First-principles data

Calculations on a Ge dopant on a N site in β-silicon nitride (#176) (3-fold Si-coordinated N site, mean distance 1.73 Å, total magnetic moment 1 μB for q = 0 and 0 μB for q = -1, metastable configuration for q = -1) with HISS (remark: one charge is never the lowest (negative U)) yield a mass-weighted atomic displacement between the relaxed 0 and -1 charge states of 0.92 amu^½ Å and a largest shift in atomic position between the relaxed 0 and -1 charge states of 0.13 Å. Calculations on Cu on Hf's site in monoclinic HfO2 (P21/c) (net spin 1 μB at charge 0 and 2 μB at charge -1, in a metastable form at charge 0) with DD-r2SCAN (remark: the same atoms are lower as another defect; may be a broken-symmetry spin state; the spin is unsure) yield a mass-weighted atomic displacement between the relaxed 0 and -1 charge states of 3.04 amu^½ Å and a largest shift in atomic position between the relaxed 0 and -1 charge states of 0.12 Å. Calculations on a vacant O site in alpha-quartz silicon dioxide (total magnetization (μB): 1 for q = +1, 0 for q = 0, metastable minimum for q = 0) with HISS (remark: one charge is never the lowest (negative U)) yield a mass-weighted atomic displacement between the relaxed +1 and 0 charge states of 2.38 amu^½ Å and a largest shift in atomic position between the relaxed +1 and 0 charge states of 0.34 Å. Calculations on an As vacancy near the interface of Al2O3 on cation-terminated In0.5Ga0.5As(001) (7.9 Å into the In0.5Ga0.5As from interface 2, the lower cation-terminated (001) face of In0.5Ga0.5As against Al2O3, at a site bonded to 2 Ga + 2 In) with HSE06 (remark: one site in one model; one charge is only metastable; this method missed its lab check; includes rebonding) yield a ΔQ between the relaxed geometries of charge states +1 and -1 of 12.0 amu^½ Å. Calculations on a vacant N site in gallium(III) nitride (total magnetization (μB): 0 for q = +1, 1 for q = 0) with HISS yield a mass-weighted atomic displacement between the relaxed +1 and 0 charge states of 3.00 amu^½ Å and a largest shift in atomic position between the relaxed +1 and 0 charge states of 0.17 Å. With r2SCAN, we obtain for vanadium (V, which isn't a vacancy) on Ga's site in InGaZnO4 (P2/m) (with its cations ordered, net spin 0 μB at charge +2 and 1 μB at charge +1) a mass-weighted atomic displacement between the relaxed +2 and +1 charge states of 2.35 amu^½ Å and a largest shift in atomic position between the relaxed +2 and +1 charge states of 0.13 Å. With DD-r2SCAN, we obtain for In on Si's site next to a vacancy of Si in diamond cubic Si (Fd-3m) (net spin 2 μB at charge -1 and 1 μB at charge -2) (remark: it has rearranged away from the named sites; the spin is unsure) a mass-weighted atomic displacement between the relaxed -1 and -2 charge states of 0.76 amu^½ Å and a largest shift in atomic position between the relaxed -1 and -2 charge states of 0.03 Å. With DD-r2SCAN, we obtain for Mn on Ga's site in zinc-blende GaAs (F-43m) (net spin 4 μB at charge 0 and 5 μB at charge -1) (remark: depends on the cell's size) a mass-weighted atomic displacement between the relaxed 0 and -1 charge states of 1.06 amu^½ Å and a largest shift in atomic position between the relaxed 0 and -1 charge states of 0.04 Å. Calculations on a B interstitial in zinc blende Si0.5Ge0.5 (ordered-alloy cell, spin magnetization 0 μB with defect charge +1 and 1 μB with defect charge 0, defect charge +1 taken in a metastable atomic arrangement) with r2SCAN (remark: one charge is never the lowest (negative U)) yield a mass-weighted atomic displacement between the relaxed +1 and 0 charge states of 3.15 amu^½ Å and a largest shift in atomic position between the relaxed +1 and 0 charge states of 0.35 Å. Calculations on Cu on Hf's site in HfZrO4 (Pc) (net spin 1 μB at charge -2 and 0 μB at charge -3) with HISS yield a mass-weighted atomic displacement between the relaxed -2 and -3 charge states of 2.57 amu^½ Å and a largest shift in atomic position between the relaxed -2 and -3 charge states of 0.20 Å. Calculations on Pt on Si's site in 4H-SiC (P63mc) (on the hexagonal site of Si, net spin 0 μB at charge +2 and 1 μB at charge +1) with r2SCAN yield a mass-weighted atomic displacement between the relaxed +2 and +1 charge states of 0.68 amu^½ Å and a largest shift in atomic position between the relaxed +2 and +1 charge states of 0.08 Å. Calculations on an O vacancy near the interface of amorphous Al2O3 on amorphous SiO2 (4.7 Å into the amorphous SiO2 from interface 1, at a site bonded to 2 Si) with HSE06 (remark: one site in one model; a metastable level; a lower state of another sort isn't counted; this method missed its lab check; includes rebonding) yield a ΔQ between the relaxed geometries of charge states +2 and +1 of 15.5 amu^½ Å.